{"formula": "RuSc2Mg", "sg": "P4/mmm", "xc": "DFT-PBEsol", "volume [Å³ per atom]": 19.7}